DFT results

[ensemble Monte Carlo (on r²SCAN's valleys corrected by HSE06)] 4H-gallium monophosphide, bands: hse06, direction: fastest, kelvin: 300, field: 100, length: 50: electron peak velocity v_peak = 1.16 10⁷ cm/s, field required for 90% of maximum electron velocity = 62 kV/cm, relative decrease in electron velocity between the peak-velocity field and twice that field = 12 %, electron vd (100 kV/cm) = 1.16 10⁷ cm/s, ensemble-averaged electron energy at a field strength of 100 kV/cm = 0.164 eV, electron ⟨v⟩ over the first 50 nm travelled at F = 100 kV/cm = 1.27 10⁷ cm/s